We ran HSE06 on H interstitial defect in the vicinity of the nitrided SiO2/4H-SiC{0001} polar-face interface (defect 1.9 Å deep in amorphous SiO2 from interface no. 1, nitridated SiO2 on the Si face of (0001) 4H-SiC, bonding to 1 N at net charge +1 and 1 Si at -1) (remark: one site in one model; a metastable level; this method missed its lab check) and found that its (0/-1) charge transition level above the VBM of 4H-SiC is 0.78 eV, its energy of the 4H-SiC CBM above the 0/-1 transition level is 2.35 eV, its E(0/-1) − EV, with EV of amorphous SiO2 is 3.33 eV and its thermodynamic transition level (0/-1), energy below the conduction band minimum of amorphous SiO2 is 4.15 eV.